First-principles data

Formula  Case  Theory  Remark  Result
polar o-HfO2 (Pca21) with 12.5% La on the cation sublattice in adjacent-site clusters and 3.12% compensating vacancies on the O sublattice  Hf28La4O62 periodic cell, no epitaxial constraint, relaxed lattice  r2SCAN meta-GGA  not checked against measurements; the polar phase is strongly distorted  calculated bandgap (counting any defect levels) 4.60 eV
BaZrO3 (4H)  P31c, cell relaxed at zero pressure  HSE06 on r²SCAN+rVV10 geometries  not checked against measurements; the 4H hexagonal cell's phonons weren't tested  calculated bandgap 4.79 eV
Y-doped wurtzite AlN with Y on 16.7% of cation sites  (0001) film, equibiaxial strain -3%, one SQS realization, cell contents Al40Y8N48  HSE06 on r²SCAN+rVV10 geometries  this method missed its lab check  calculated bandgap (counting any defect levels) 4.70 eV
perovskite polymorph of LaScO3  coherently strained (001) film, biaxial ε∥ = -3%, P21/m symmetry  DD-PBE0 on r²SCAN+rVV10 geometries  not checked against measurements  calculated bandgap 6.02 eV
wurtzite GaN with germanium substituted on 12.5% of cation sites and a compensating cation-vacancy concentration of 4.17% of cation sites  zero pressure, one Ga40Ge6N48 SQS  HSE06 hybrid DFT  this method missed its lab check  calculated bandgap (counting any defect levels) 2.15 eV
Sc-doped zinc-blende AlN (25% of cations replaced)  zero pressure, one Al36Sc12N48 SQS  r²SCAN+rVV10  the same calculation in HSE06 missed its lab check  calculated bandgap (counting any defect levels) 3.41 eV
wurtzite Al0.67Sc0.33N with C on 2.08% of the anion sites and O on 2.08% of the anion sites  stress-free, one quasi-random Al32Sc16CN46O cell  r2SCAN meta-GGA  the same calculation in HSE06 missed its lab check  calculated bandgap (counting any defect levels) 2.95 eV
Ce-doped o-HfO2 (Pca2₁) at 12.5% cation substitution with clustered dopants  crossing pathway (O through the cation planes, via Pbcm), uniform ferroelectric switching in a Hf28Ce4O64 supercell at zero stress  HSE06 on r²SCAN+rVV10 geometries  -  calculated bandgap (at the transition state) 3.81 eV
zinc blende GaN with Ca on 4.17% of the cation sites and Hf on 4.17% of the cation sites  stress-free, one quasi-random Ga44Ca2Hf2N48 cell  DFT-LDA  the same calculation in HSE06 missed its lab check  calculated bandgap (counting any defect levels) 1.43 eV
t-phase ZrO2 (P42/nmc) with 3.12% Ca (cation-site basis) and 1.56% compensating O vacancies (O-site basis)  in-plane lattice fixed to the polar phase's (111) plane at 0% biaxial strain, most stable orientation of this phase, one Zr31CaO63 special quasirandom structure  HSE06 on r²SCAN+rVV10 geometries  not checked against measurements  calculated bandgap (counting any defect levels) 5.52 eV
tetragonal P42/nmc phase of HfO2 with Al (3.12% of cation sites) and Sc (3.12% of cation sites), charge-balanced by vacancies on 1.56% of the O sublattice  zero pressure, one Hf30AlScO63 SQS  HSE06 on r²SCAN+rVV10 geometries  not checked against measurements; the tetragonal cell is distorted, and is tetragonal only on average  calculated bandgap (counting any defect levels) 5.97 eV
polar orthorhombic (Pca21) ZrO2 with Y on 12.5% of the cation sites and Nb on 12.5% of the cation sites  stress-free, one quasi-random Zr24Y4Nb4O64 cell, uniform polarization reversal with the polar and spacer layers swapping roles  HSE06 on r²SCAN+rVV10 geometries  -  calculated bandgap (at the transition state) 4.71 eV
1L-SnS (SnS-type)  +1% in-plane biaxial strain, relaxed starting from a polar phase  HSE06 on r²SCAN+rVV10 geometries  not checked against measurements  calculated bandgap 2.28 eV
Sc-doped rocksalt GaN with 66.7% of the cation sites substituted  zero pressure, one Sc32Ga16N48 SQS  DFT (PBEsol)  the same calculation in HSE06 missed its lab check  calculated bandgap (counting any defect levels) 0.68 eV
Er-doped wurtzite GaN with Er on 41.7% of cation sites  zero pressure, single Ga28Er20N48 SQS realization, uniform (no nucleation or domain walls) switching through the layered hexagonal structure  HSE06 on r²SCAN+rVV10 geometries  4f levels left out  calculated bandgap (at the transition state) 2.23 eV
polar orthorhombic HfO2 (space group 29) with cation-site Sc at 12.5% and compensating O vacancies on 3.12% of the O sublattice  σ = 0, one Hf28Sc4O62 SQS supercell, coherent polarization reversal with polar/spacer layer exchange  HSE06 on r²SCAN+rVV10 geometries  -  calculated bandgap (at the transition state) 5.58 eV
AbA/BcB/AbA/CaC/AbA-stacked 5-layer MoS2  site letters run upward through the stack, cations lowercase and anions uppercase  rev-vdW-DF2 with spin-orbit coupling  not checked against measurements  calculated bandgap 0.90 eV
wurtzite AlN carrying Ti on the cation sublattice at 4.17% site occupancy and C on the anion sublattice at 4.17% site occupancy  zero pressure, single Al46Ti2C2N46 SQS realization, uniform (no nucleation or domain walls) switching through the layered hexagonal structure  HSE06 on r²SCAN+rVV10 geometries  -  calculated bandgap (at the transition state) 3.34 eV
antipolar orthorhombic (Pbca) Hf0.5Zr0.5O2 doped with 12.5 cat.% Fe, charge-compensated by oxygen vacancies on 3.12% of the O sites  zero pressure, one Hf14Zr14Fe4O62 SQS  r²SCAN+rVV10  not checked against measurements  calculated bandgap (counting any defect levels) 1.99 eV
polar orthorhombic (Pca21) ZrO2 with Ce on 12.5% of the cation sites  (001) film, equibiaxial strain -2%, one SQS realization, cell contents Zr28Ce4O64  r2SCAN meta-GGA  not checked against measurements  calculated bandgap (counting any defect levels) 2.35 eV
Pbcn-phase Hf0.5Zr0.5O2 with Ce substituting 3.12% of the cations  zero pressure, one Zr16Hf15CeO64 SQS  HSE06 on r²SCAN+rVV10 geometries  not checked against measurements  calculated bandgap (counting any defect levels) 4.25 eV
rutile TiO2 with 1 Ti replaced by Ca and 2 O by F in a supercell of 16 formula units  most stable configuration found, fully relaxed cell, P1 symmetry  HSE06 on r²SCAN+rVV10 geometries  not checked against measurements; the rutile cell can't hold a distortion that may lower it  calculated bandgap 3.49 eV
perovskite CaTiO3  (001) film at +3% biaxial strain, space group Pmn21  HSE06 on r²SCAN+rVV10 geometries  not checked against measurements  calculated bandgap 4.37 eV
polar orthorhombic ZrO2 (space group 29) with cation-site Y at 6.25% and compensating O vacancies on 1.56% of the O sublattice  (001) film, equibiaxial strain -1%, one SQS realization, cell contents Zr30Y2O63  HSE06 on r²SCAN+rVV10 geometries  not checked against measurements  calculated bandgap (counting any defect levels) 4.85 eV